Calculated properties

formula, symmetry, functional, "resistivity times mean free path, ρλ (in the basal plane) [10⁻¹⁶ Ω m²]", "resistivity times mean free path, ρλ (along c) [10⁻¹⁶ Ω m²]", Poisson's ratio (Hill average), longitudinal speed of sound in a polycrystal [km/s], transverse speed of sound in a polycrystal [km/s], elastic Debye temperature [K]
Ag2Pt3Sr, P6/mmm, GGA-PBEsol, 16.56, 21.59, 0.310, 4.131, 2.167, 270.1
HfMo5, P4/mmm, GGA-PBEsol, 8.278, 11.13, 0.303, 5.809, 3.090, 407.4